DFT results

| formula | case | method | remark | Bader charge on the attacked Hf atom [e] | leaving O Bader charge [e] | Bader effective charge of the Br atom originating from the molecule [e] | net atomic charge of the transferred H from Bader analysis [e] |
|---|---|---|---|---|---|---|---|
| HfSiO<sub>4</sub> in the amorphous state | reaction Hf-O + HBr → Hf-Br + H-O of one molecule with one Hf-O bond, saddle-point configuration, typical Hf–O bond 2.11 Å, attacked Hf with 6 O, leaving O bonded to 1 Si and 2 Hf, angles to the bond 92° and 135° | r²SCAN+rVV10 | a learned potential made the glass; the attacked bond doesn't fully break | 2.68 | -1.50 | -0.20 | 0.22 |